{"compound": "monoclinic Ca2Yb(BO3)2", "space_group": "C2/m", "method": "r2SCAN", "sunlight absorbed by an opaque piece [%]": 90, "daylight through a 10 nm film [%]": 92, "width of hyperbolic range [eV]": 0.00, "mean interband ε2 from 800 to 2500 nm": 1.9}
{"compound": "monoclinic WTe2", "space_group": "C2/m", "method": "r²SCAN+rVV10", "sunlight absorbed by an opaque piece [%]": 61, "daylight through a 10 nm film [%]": 38, "width of hyperbolic range [eV]": 0.00, "mean interband ε2 from 800 to 2500 nm": 10}
{"compound": "monoclinic Ba3Ag2As4", "space_group": "C2/m", "method": "r²SCAN+rVV10", "sunlight absorbed by an opaque piece [%]": 60, "daylight through a 10 nm film [%]": 43, "width of hyperbolic range [eV]": 0.00, "mean interband ε2 from 800 to 2500 nm": 15}
{"compound": "hexagonal VMoSe2S2", "space_group": "P-6m2", "method": "r²SCAN+rVV10", "sunlight absorbed by an opaque piece [%]": 62, "daylight through a 10 nm film [%]": 31, "width of hyperbolic range [eV]": 0.00, "mean interband ε2 from 800 to 2500 nm": 2.3}
{"compound": "tetragonal Am2Ti2O5S2", "space_group": "I4/mmm", "method": "r2SCAN", "sunlight absorbed by an opaque piece [%]": 78, "daylight through a 10 nm film [%]": 74, "width of hyperbolic range [eV]": 0.00, "mean interband ε2 from 800 to 2500 nm": 5.0}
{"compound": "tetragonal La2SbP", "space_group": "P4/mmm", "method": "r²SCAN+rVV10", "sunlight absorbed by an opaque piece [%]": 64, "daylight through a 10 nm film [%]": 45, "width of hyperbolic range [eV]": 0.00, "mean interband ε2 from 800 to 2500 nm": 10}
{"compound": "BaSrAu2Bi2", "space_group": "P-3m1", "method": "r²SCAN+rVV10", "sunlight absorbed by an opaque piece [%]": 53, "daylight through a 10 nm film [%]": 17, "width of hyperbolic range [eV]": 0.00, "mean interband ε2 from 800 to 2500 nm": 10}
{"compound": "trigonal BaMnAsO6", "space_group": "P312", "method": "r²SCAN+U", "sunlight absorbed by an opaque piece [%]": 83, "daylight through a 10 nm film [%]": 94, "width of hyperbolic range [eV]": 0.00, "mean interband ε2 from 800 to 2500 nm": 5.8}
{"compound": "trigonal La2YBi3", "space_group": "P-3m1", "method": "r²SCAN+rVV10", "sunlight absorbed by an opaque piece [%]": 59, "daylight through a 10 nm film [%]": 34, "width of hyperbolic range [eV]": 0.00, "mean interband ε2 from 800 to 2500 nm": 11}
{"compound": "hexagonal CaCuSb", "space_group": "P-6m2", "method": "r2SCAN", "sunlight absorbed by an opaque piece [%]": 58, "daylight through a 10 nm film [%]": 19, "width of hyperbolic range [eV]": 0.00, "mean interband ε2 from 800 to 2500 nm": 1.7}
{"compound": "cubic Hg3CdTe4", "space_group": "P-43m", "method": "r²SCAN+rVV10", "sunlight absorbed by an opaque piece [%]": 66, "daylight through a 10 nm film [%]": 36, "mean interband ε2 from 800 to 2500 nm": 3.4}
{"compound": "Lu3CdN", "space_group": "Pm-3m", "method": "r2SCAN", "sunlight absorbed by an opaque piece [%]": 55, "daylight through a 10 nm film [%]": 24, "mean interband ε2 from 800 to 2500 nm": 15}